Computed values

1. ZrSiTe in bilayer form: r²SCAN+rVV10 (remark: this method failed a lab check: work of separation) work of separation 0.456 J/m²
2. Ba0.5Pb0.5Sn0.5Ti0.5O3/KNbO3 heterojunction, pseudomorphic on Ba0.5Pb0.5Sn0.5Ti0.5O3(001): a dielectric-dependent hybrid with spin–orbit coupling (remark: this method failed a lab check: barrier for electrons) CBO (KNbO3 − Ba0.5Pb0.5Sn0.5Ti0.5O3) -1.415 eV